{"compound": "KMgSb", "space_group": "P4/nmm, No. 129", "method": "DFT (LDA)", "remark": "doubtful; without LO-TO splitting", "highest-frequency Γ mode without LO–TO splitting [1/cm]": 302}